* AlAuTa2 (space group #47): DFT (r2SCAN) tantalum 5d density of states at the Fermi energy per eV per tantalum atom 0.69, gold 5d density of states at the Fermi energy per eV per gold atom 0.11, aluminum 3p density of states at the Fermi energy per eV per aluminum atom 0.18
* Ni2Pd (space group #62): DFT (r2SCAN) E_f 0.07 eV per atom
* F5KNaTl (space group #15): DFT (r2SCAN) electron m* at 9° relative to the c axis 0.75 m0, electron eff. mass (9° off the (100) normal) 0.91 m0, electron effective mass along the b axis 0.94 m0
* CsAcO2 (space group R-3m): DFT (r2SCAN) nearest-neighbour bond length d(Ac–O) 2.56 Å, nearest-neighbour bond length d(Cs–O) 3.19 Å
* Ac2O6Pu (space group #58): DFT (r2SCAN) atomic volume 20.0 Å^3/atom
* Br2FKMn (space group #123): r2SCAN + SOC MCA constant 0.23 MJ/m³, MAE 0.17 meV per magnetic atom
* Ge3MnV12 (space group #47): DFT (r2SCAN) atomic volume 13.2 Å^3/atom
* Pd5Pt5V (space group #1): DFT (r2SCAN) magnitude of the V spin magnetic moment with spin-orbit coupling 1.20 μ_B, magnitude of the Pt spin magnetic moment with spin-orbit coupling 0.13 μ_B, total spin moment M_spin with spin–orbit coupling (SOC) 0.31 μB per formula unit
* Mo2Nb5W5 (space group #12): DFT (r2SCAN) theoretical VBM–CBM gap 0.00 eV
* Cu3S24Ta8 (space group #6): DFT (r2SCAN) atomic volume 20.4 Å^3/atom
* AuCu2MgSc4 (space group #166): DFT (r2SCAN) theoretical E_gap with SO coupling 0.00 eV
* MgPdSc2 (space group #123): DFT (r2SCAN) plasma frequency 4.22 eV, square root of the mean-square Fermi velocity 4.86 ×10⁵ m/s, interconnect figure of merit ρλ 13.7 ×10⁻¹⁶ Ω m², ωp,min 3.67 eV, maximum plasma frequency 4.48 eV, ρλ along the most favorable axis 12.5 ×10⁻¹⁶ Ω m²